First-principles data

[r2SCAN meta-GGA] Si: silicon with 3 O and 1 Si added, structure 2a663f: E − E_initial = -2.12 eV